Computed values

Within rev-vdW-DF2, the band of the Si-Si stretch of SiH2 bonded to C and Si (mixed with the motion of the slab's own bonds; one mode per cell) at the reacting site after the step SiH3CH3(g) → SiH2CH3* + H* (at an adatom and the nearest rest atom (bare Si and bare Si)) on clean Si(111)-2×2 with adatoms (1.5 nm² supercell) (remark: the product may have lower forms) is found to have a mean length of the stretching bonds of 2.362 Å.
Within rev-vdW-DF2, the band of the C-H stretch of CH3 bonded to N (the 2nd highest in wavenumber of 3 such; 3 modes per cell) at the reacting site after the step N-H* + SiMe2(NMe2)2 → N-SiMe(NMe2)2* + CH4 on β-Si3N4(0001) with 6.0 NH2/nm² and 6.0 NH/nm² (1.5 nm² supercell) (remark: the product may have lower forms) is found to have a mean length of the stretching bonds of 1.109 Å.
Within GGA-PBEsol, the band of the O-H stretch of weakly hydrogen-bonded OH bonded to Si (one mode per cell) at the reacting site before the step O-H* + Hf(MeCp)2Me(OMe) → O-Hf(MeCp)2(OMe)* + CH4 on α-cristobalite SiO2(101) with a single-silanol density of 4.9 nm⁻² (1.6 nm² supercell) is found to have a mean length of the stretching bonds of 0.985 Å.